Calculated properties

compound  symmetry  system  method  remark  result
TiVRh₄Ga₂  P4/mmm, tetragonal  -  PBE  -  crystallographic density Dx 9.50 g/cm^3; energy relative to competing phases 47 meV per atom; crystal binding energy relative to isolated atoms 5.51 eV per atom; N(EF) 1.24 per eV per atom
ThCo₂As₂  I4/mmm, tetragonal  -  r2SCAN  -  formation energy per atom -0.72 eV per atom
PrLuO3  Pnma  -  r2SCAN  -  average volume per atom 14.4 Å3/atom
Tl2HgTe2  P21/c  -  HSE06  -  computed bandgap 0.68 eV
KNaO  C2/c, monoclinic  -  HSE06  -  computed min. direct gap 2.87 eV; crystallographic density Dx 2.27 g/cm^3; energy relative to competing phases 47 meV per atom
Mn₂(CN₂)S  P-6m2, hexagonal  -  r2SCAN  -  total magnetic moment per atom 0.00 Bohr magnetons per atom
Mn3Ga4Si3N10  C2  -  HSE06  -  Heyd–Scuseria–Ernzerhof (HSE06) energy gap Eg 2.77 eV
Nb3GeN  Cmcm  -  r2SCAN  -  formation energy per atom -0.83 eV per atom
Na₂CdS₂  Iba2, orthorhombic  -  r2SCAN  -  total magnetic moment per atom 0.00 Bohr magnetons per atom
Li₃Mn₂SnAs  P4mm, tetragonal  -  r2SCAN  -  stabilization energy of the lowest collinear or noncollinear state relative to the ferromagnet 265 meV per magnetic atom
Sr2NiH4  Pnma  -  r2SCAN  -  r2SCAN-calculated ε_inf 6.61
Fe₂SbSe₄Cl  C2/c, monoclinic  -  r2SCAN+rVV10  -  maximum magnetic moment on an individual atom 3.26 Bohr magnetons; magnetization 0.00 T
LiAlSiO₄  Pna2₁, orthorhombic  -  HSE06  -  total magnetic moment per atom 0.00 Bohr magnetons per atom
ordered WTe₁.₅Se₀.₅  R3m, rhombohedral  -  r2SCAN+rVV10  -  formation energy per atom -0.20 eV per atom
RbCdP7  P-3  -  r2SCAN  -  crystallographic density Dx 2.71 g/cm^3; crystal binding energy relative to isolated atoms 3.09 eV per atom
perovskite potassium copper fluoride  I4/mcm, tetragonal  -  r2SCAN  -  computed min. direct gap 1.35 eV
BiSc₂Se₃Br₃  P2₁/m, monoclinic  -  r2SCAN+D4  -  formation energy per atom -1.50 eV per atom
orthorhombic LuFeO₃  -  gap: HSE06, wavelength: 589, thickness: 500  r2SCAN+U with independent particles and HSE06's gap, at long wavelengths  -  independent-particle refractive index in the long-wavelength limit 2.20; Δn(ω→0) in the IPA 0.053
LiTi₂In  I4/mmm, tetragonal  -  r2SCAN  -  total magnetic moment per atom 0.00 Bohr magnetons per atom
Tm₃YC₂O₂  R3m, rhombohedral  -  r2SCAN  -  formation energy per atom -2.03 eV per atom
CsHgSb  P-6m2, hexagonal  -  r2SCAN+rVV10  -  total magnetic moment per atom 0.00 Bohr magnetons per atom
Mn₃Fe₂WO₉  P6₃cm, hexagonal  -  r2SCAN  -  stabilization energy of the lowest collinear or noncollinear state relative to the ferromagnet 150 meV per magnetic atom
1T-tin diselenide  -  -  a fit to the RPA's screening (on r2SCAN's bands)  -  inverse screening length 1.22 Å⁻¹
sodium peroxide (Na₂O₂)  P-62m, hexagonal  element: Na, temperature: 600, vacancies: 2  PET-MAD, by classical dynamics  an upper limit  log₁₀ D*(Na) (value or upper bound, 600 K, 2% Na vacancies, uMLIP MD) -7.05 cm²/s; log₁₀ Na-ion conductivity (or upper bound) at 600 K with 2% Na vacancies from MD with a universal interatomic potential -1.82 S/cm
TlBO₃  Pnma, orthorhombic  -  r2SCANh  -  average volume per atom 10.8 Å3/atom
Y₂Mg₅Ga₂  Amm2, orthorhombic  -  r2SCAN  -  average volume per atom 23.0 Å3/atom
lead magnesium tungstate (Pb₂MgWO₆)  R3, rhombohedral  -  HSE06  -  computed bandgap 3.36 eV
LaRe₂P₂  I4/mmm, tetragonal  -  PBE  -  average volume per atom 18.1 Å3/atom
Ag₂ZnCl₄  P2₁/m, monoclinic  -  HSE06  -  computed min. direct gap 3.11 eV
LiMnGaAs2  P-4m2  -  r2SCAN  -  computed bandgap 1.01 eV
Ta₄MnNi  I422, tetragonal  NSP calculation  r2SCAN  -  average volume per atom 15.6 Å3/atom
BeV₂SiO₈  C2, monoclinic  -  DD-r2SCANH  -  computed bandgap 6.90 eV